Calculated properties

LaPd8Al4 (I4/mmm) / r²SCAN / density of states at the Fermi level 0.44 per eV per atom
YMn4Ga8 (I4/mmm) / r²SCAN / density of states at the Fermi level 0.44 per eV per atom
Cs2Rb2V2O7 (C2/m) / HSE / theoretical electronic band gap 5.1 eV
Rh3CuAl4 (Pmmm) / r²SCAN / ΔEf -0.9 eV per atom
Nb2Fe3Ni (P6_3/mmc) / r²SCAN / average volume per atom 13 Å^3/atom
ScTiZn2 (P4/mmm) / r²SCAN / average volume per atom 17 Å^3/atom
La3MnSe6 (Cmc2_1) / r2SCAN+rVV10 / average La Bader charge 1.86 e / average Mn Bader charge 1.12 e / average Se Bader charge -1.12 e
Tl3U2PuSe6 (C2/m) / r2SCAN+rVV10 / local magnetic moment on U 2.56 Bohr magnetons / local magnetic moment on Pu 4.98 Bohr magnetons